Calculations on gaseous HfS2 (name: hafnium disulfide) with ωB97M-V//ωB97X-D3(BJ) (remark: not checked against measurements) yield a first vertical ionization energy of 8.56 eV, an adiabatic ionisation potential (AIP) of 8.21 eV, a vertical electron affinity (VEA) of 2.42 eV, an adiabatic electron affinity (EA_a) of 2.53 eV and a vertical electron detachment energy of the anion of 2.69 eV.

With DFT (r2SCAN), we obtain for a Ga atom (with a share of the trapped electrons; neighbours O at 1.87, 1.89 and 1.97 Å; nearest metal Ga at 2.38 Å; 3.97 Å from the defect) at interstitial H (charge -1; as a hydroxyl; nearest metals Ga at 2.4 Å, Ga at 2.4 Å, Ga at 2.5 Å, Ga at 2.5 Å and Ga at 2.6 Å) in a-Ga-Zn-O (cation ratio Ga:Zn = 2:1) (remark: such values missed their lab check; a learned potential made the glass; metals trap two of the electrons, and in HSE06 such forms are almost never as stable as charge +1) a ⁷¹Ga quadrupolar coupling constant C_Q of 29.5 MHz and a η (EFG) of 0.33.

With optB88-vdW//r2SCAN+rVV10, we obtain for the reaction SiH2I2 → SiH2I* + I* at a full inhibitor layer of butanethiol (bound by BuSH → C4H9S* + ½ H2; 6.1 per nm²) on bare Cu(111) (1.48 nm² cell) (remark: not checked against measurements; other bonds change too; the inhibitors move aside, over an unknown barrier) an adsorbed-product state energy with respect to the isolated reactants of 2.02 eV.

With HSE06-D3(BJ) on r2SCAN+rVV10 geometries, we obtain for a bilayer of WSSe (Se-W-S from the bottom) on MoSe2 sliding from AbA BaB to AbA CbC stacking (registry given bottom first, anions in caps, strained to a shared lattice constant a) (remark: not checked against measurements) a change in the electrostatic potential offset (upper vacuum plateau minus lower) of 3.2 mV and a 2D switchable OOP polarization (half the absolute change in dipole moment per area) of 0.014 pC/m.

With r2SCAN on r2SCAN+rVV10 geometries, we obtain for a Cl atom (no bond to the surface; accepting 2 H bonds from N) of reacted HCl (split into Cl (with no bond to the surface) and H (on N)) on Si(100)-(2×1), with one NH2 and one H on each dimer, and every NH2 on the same side of the row (coverage 0.85 per nm²) (remark: other products may be lower) a Bader charge on Cl in the ground state of -0.75 e, a Cl Bader charge (core-hole state, incl. hole charge) of 0.00 e and an adsorbate's uptake of Bader electrons in response to core ionisation (overstates the charge transfer) of 0.25.

Calculations on the reaction HCl* → Cl* + H* on Ir(111) precovered with 6.8 Cl per nm² (1.03 nm² cell) with RPBE//rev-vdW-DF2 (remark: it binds differently on the clean surface) yield a transition-state destabilization relative to the clean surface, both energies referenced to the gas (positive = less stable) of 0.17 eV.

Calculations on the gas-phase dissociative electron attachment e⁻ + GeMe(OH) → GeMe + OH⁻ with r2SCAN-D4//ωB97X-D3(BJ) (remark: not checked against measurements) yield a thermochemical threshold Eth(0 K) of 2.71 eV.

With r2SCAN+rVV10, we obtain for the reaction SiMe3(OMe) → SiMe3* + OMe* (SiMe3(OMe) = methoxytrimethylsilane) on bare molybdenum(110) (1.12 nm² of surface per supercell) a Bader atomic charge of the Mo atom taking part in the reaction, at the transition state of 0.19 e, a Bader atomic charge of the Si atom taking part in the reaction, at the transition state of 2.71 e and a Bader atomic charge of the O atom taking part in the reaction, at the transition state of -1.39 e.

With rev-vdW-DF2, we obtain for an ordered monolayer of the thiol C12H10S (R-SH → RS* + H*, R = biphenyl-4-yl, H* on a surface anion) on clean monoclinic HfO2(001) (3.79 molecules/nm², 2 per cell) (remark: this kind of calculation missed its lab check) a monolayer thickness (top atom of the uncoated surface to top atom of the molecules, excluding H) of 7.8 Å.

Calculations on gaseous Mo(C5H8N2)2(C5H7N2)2(NtBu)2 (C5H8N2 has SMILES Cc1cc(C)[nH]n1, C5H7N2 has SMILES Cc1cc(C)[n-]n1) (from the crystal with space group Pc, 2 formula units per primitive cell) with rev-vdW-DF2 yield a total dipole moment of 1.83 D and a d_avg(Mo–N) of 2.097 Å.

With DFT (r2SCAN), we obtain for Co at the (10-12)[1-210] symmetric tilt grain boundary in hcp Ru (substituting for Ru, 2.92 solute atoms per nm²) a shortest Co-Ru contact of 2.48 Å, a Q_Bader of solute Co of 0.16 e and a grain boundary expansion relative to the clean boundary, measured along the boundary normal of -0.10 Å.

Calculations on a single NH3 molecule on freestanding graphene with a pore formed by removing one six-carbon ring and capping each of the 6 edge atoms with one H with RPBE-D3(0) on r2SCAN+rVV10 geometries (remark: r2SCAN+rVV10 missed its lab check on the few such cases measured; partly strain, at r2SCAN+rVV10's lattice constant) yield a relative energy of the membrane-crossing TS (free gas + sheet = 0) of 1.61 eV and a penetration barrier relative to the physisorption minimum of 1.98 eV.

With ωB97X-D3(BJ), we obtain for gaseous HfCp (name: (cyclopentadienyl)hafnium) a shortest centre–ligand Hf–C bond distance of 2.431 Å and a longest Hf(center)–C(ligand) distance of 2.537 Å.

With ωB97M-V/C-PCM//B3LYP-D4 with no outer waters, we obtain for the aqueous equilibrium [TaO(OH)3(H2O)2] + C2H8O7P2 ⇌ [Ta(C2H6O7P2)(OH)3(H2O)] + 2 H2O (ligand, in any protonation state: 1-hydroxyethane-1,1-diphosphonate) (remark: not checked against measurements, and ωB97M-V/SMD's mean absolute error on binding constants is 8.1 log units) a log Keq at 25 °C of 18.3.

Calculations on Be_Zn in ZnInGaO4 (space group R3m, no. 160) (ordered structure, neutral defect, directionally averaged) with PBEsol (partly with r2SCAN force constants) + T-matrix and Boltzmann transport (remark: the same calculation in r2SCAN missed its lab check; the real, disordered material conducts heat much less well) yield a critical defect concentration for a 10% drop in κL at 300 K of 1.1e+20 cm^-3.

Calculations on an N atom (bonded to 2 Si and Sn; one of 2 alike) of gaseous bis(bis(trimethylsilyl)amido)tin (Sn(hmds)2) (molecule in vacuo) with RPBE ΔSCF on r2SCAN+rVV10 geometries yield an EB(N 1s) (E_vac = 0, calibrated to one experimental line) of 401.81 eV and a N 1s BE shift from N with 3 bonded H neighbors in NH3 vapor of -3.71 eV.